DFT results

Task: estimate the rVV10 result for Ta5NbS4 [Cmmm].
Answer: arithmetic mean of the Voigt and Reuss shear moduli 51.82 GPa, E_VRH 127.8 GPa, ω_max(Γ) of the simulation cell 309.5 cm⁻¹, mixing energy relative to Nb3S2 and Ta3S2 in the I4/mmm structure 5.812 meV per atom and Hill-averaged Poisson ratio 0.233

Task: estimate the PBEsol result for Ba3In2O6 [I4/mmm] (+2% biaxial strain in the (110) plane).
Answer: softest optical mode frequency at q = 0 (negative if unstable) 41.85 cm⁻¹, average high-frequency dielectric constant 4.786 and long-wavelength index of refraction (isotropic average) 2.188

Q: What does r2SCAN give for Si3Ge11 [R3m]?
A: The density is 4.726 g/cm³, the mean NN distance is 2.421 angstrom, the lattice constant a is 3.973 angstrom, the cell length c is 68.11 angstrom and the average of the 4 shortest interatomic distances from the Si site is 2.417 angstrom.

Task: estimate the optB88-vdW+SOC result for CoPd5 [P-62m] (+2.25% biaxial strain in the (10-10) plane).
Answer: DOS within ~0.2 eV of EF 1.468 states/eV per atom, maximum local spin moment 2.136 μ_B and maximum absolute local orbital moment 0.128 μ_B

Q: What does MACE-MPA-0 (machine-learned potential) give for MnZn2CoSe4 [P-42m] (remark: doubtful: it relaxed to a cell whose proportions differ from the given one's by over 8%)?
A: The mean atomic volume is 23.2 Å^3/atom.

Task: estimate the PET-OMAD-S (machine-learned potential) result for Mo3C2P [R32].
Answer: mean atomic volume 11.6 Å^3/atom

Q: What does optB88-vdW give for AuLiCuPSe4 [I-4]?
A: The E_f is -0.23 eV atom⁻¹.

Task: estimate the r2SCAN+D3(BJ)-ATM result for HfSnS2Se2 [Cm] (-4.5% uniaxial strain along [001]).
Answer: mean atomic volume 24.2 Å^3/atom

Q: What does LDA give for Li2Ta3Nb3O16 [C2]?
A: The electron band mass is 1.50 m₀.

Q: What does HSE06 give for thortveitite (scandium disilicate) (-1.2% biaxial strain in the (001) plane)?
A: The computed minimum direct band gap is 6.631 eV.

Task: estimate the SevenNet-l3i5 (machine-learned potential) result for LaZrTaO6 [P42nm].
Answer: arithmetic mean of the Voigt and Reuss shear moduli 63.35 GPa, E_VRH 169.5 GPa, elastic modulus C11 213.5 GPa, elastic modulus C12 152.4 GPa, elastic modulus C13 126.1 GPa and elastic modulus C33 358.8 GPa

Q: What does PBEsol give for Sr3SeTe2 [Immm] (remark: doubtful)?
A: The electron band mass is 0.36 m₀.

Q: What does HSE06 give for BeCd3S2Se2 [R3m]?
A: The computed minimum direct band gap is 1.828 eV.

Q: What does r2SCAN give for Si2Ge3 [C2/m]?
A: The mean atomic volume is 21.6 Å^3/atom.

Task: estimate the rVV10 result for CaTlSeI [R3m].
Answer: E_f -1.42 eV atom⁻¹

Q: What does Stillinger-Weber (force field) give for Hg2ZnSe3 [Imm2]?
A: The ω_max(Γ) of the simulation cell is 306.9 cm⁻¹.

Task: estimate the HISS result for L12 VPd3 (+2.25% uniaxial strain along [111], other dimensions held) (remark: not the ground state).
Answer: magnetization M 0.79 μB per atom

Task: estimate the HSE12s result for RuPdSi [P4/nmm] (remark: doubtful: it relaxed to a cell whose proportions differ from the given one's by over 8%).
Answer: computed VBM–CBM gap 0.00 eV

Q: What does r2SCAN give for AgCdVSO3 [P1] (on the lattice of AgZnVSO3)?
A: The computed minimum direct band gap is 1.790 eV.

Task: estimate the GW (G0W0 from PBEsol) result for Na4BaP2 [R-3m].
Answer: computed minimum direct band gap 1.592 eV

Q: What does HSE06 give for W3MoRu2 [Cmmm] (remark: without LO-TO splitting)?
A: The ω_max(Γ) is 261 cm⁻¹.

Task: estimate the LDA result for SnBr4 (tin(IV) bromide) [I-42m].
Answer: computed minimum direct band gap 2.579 eV

Q: What does SevenNet-0 (machine-learned potential) give for VMn3 [Pm-3m]?
A: The mean atomic volume is 11.3 Å^3/atom.

Q: What does MACE-MPA-0 (machine-learned potential) give for Sr2HfZrP4 [P2/m] (remark: without LO-TO splitting)?
A: The ω_max(Γ) is 307 cm⁻¹.